1. rhombohedral tantalum chromium carbide Ta$_4$Cr$_3$C$_7$ in R3, #146: r2SCAN+rVV10 electronic density of states near the Fermi level (within about 0.4 eV) 0.263 states/eV per atom, spin polarization ratio near the Fermi energy 12.36 %, largest atomic spin magnetic moment 2.356 μ_B